Q: What does rev-vdW-DF2 give for the band of the symmetric Ge-H stretch of GeH3 bonded to Ge (one mode per cell) at the reacting site before the step GeH3* → GeH* + H2(g) (at two bonded surface atoms (Ge-GeH3 and Ge-H)) on otherwise hydrogen-terminated Si(110) surface (cell area 1.3 nm²)?
A: The average interatomic distance in the bonds that stretch is 1.544 Å.

Task: estimate the GGA-PBEsol result for the band of the O-H stretch of hydrogen-bonded OH bonded to Si (one mode per cell) at the reacting site after the step O-HfCl3* + N2H4 → O-HfCl2(NHNH2)* + HCl (earlier: HfCl4 binds at O-H and loses Cl as HCl) on α-cristobalite SiO2(101) with a single-silanol density of 4.9 nm⁻² (cell area 1.6 nm²) (remark: the product may have lower forms).
Answer: average interatomic distance in the bonds that stretch 1.011 Å